Simulation summary

r2SCAN+rVV10 run on C22H16F6N4O8S2U (space group P-1) finished: VB1–VB2 splitting = 0.23 eV
r2SCAN+rVV10 run on Ba2NCl (space group R3m) finished: VB1–VB2 splitting = 0.09 eV
r2SCAN meta-GGA run on K2IrCl5·H2O (space group Pnma) finished: VB1–VB2 splitting = 0.00 eV
r2SCAN+rVV10 run on CaCl8Ga2Hg (space group R-3) finished: VB1–VB2 splitting = 1.86 eV
r2SCAN meta-GGA run on AgC2Na3O6 (space group C2/m) finished: VB1–VB2 splitting = 0.82 eV
r2SCAN meta-GGA run on AlLiNiZr (space group F-43m) finished: VB1–VB2 splitting = 0.42 eV
r2SCAN meta-GGA run on Al2(B3O7)(OH) (space group Pnma) finished: VB1–VB2 splitting = 0.00 eV
r2SCAN+rVV10 run on Se3Tl2Zr (space group P21/m) finished: VB1–VB2 splitting = 0.60 eV
r2SCAN+rVV10 run on Br6GeScTl (space group P312) finished: VB1–VB2 splitting = 0.92 eV
r2SCAN meta-GGA run on Cs3F9Pb2Sr (space group P-3m1) finished: VB1–VB2 splitting = 1.93 eV
r2SCAN+rVV10 run on AuBaBiSr (space group F-43m) finished: VB1–VB2 splitting = 0.83 eV
r2SCAN+rVV10 run on C8H16N2O3 (space group P-1) finished: VB1–VB2 splitting = 0.00 eV
r2SCAN+rVV10 run on Cl8Cs3K4Rb (space group R-3m) finished: VB1–VB2 splitting = 0.00 eV
r2SCAN meta-GGA run on cesium hexafluorotitanate (Cs2TiF6) (space group P-3m1) finished: VB1–VB2 splitting = 0.00 eV
r2SCAN meta-GGA run on Sr2ZrGeS5 (space group Cmc21) finished: VB1–VB2 splitting = 0.55 eV
r2SCAN+rVV10 run on BiCl2SeTl (space group Cmcm) finished: VB1–VB2 splitting = 0.30 eV